KH2SI (Pmma) by DSH -> theoretical Eg (direct) 6.802 eV